{"formula": "clean Ge(100)-p(2×2) surface with asymmetric dimers", "case": "surface Ge atom (bonded to 3 Ge, and to N of the adsorbate; 0.6 Å below the adsorbate-free surface's top heavy atom) beside intact adsorbed pyridine, adsorbed at an areal density of 0.78/nm²", "xc": "HSE06 ΔSCF on r2SCAN+rVV10 geometries", "remark": "a 3p hole stands in for the 3d one", "germanium 3d5/2 ionisation energy referred to the adsorbate-free surface's vacuum level after calibration against a single measured line [eV]": 34.22, "ΔE_B(Ge 3d5/2) relative to the substrate line [eV]": 0.40}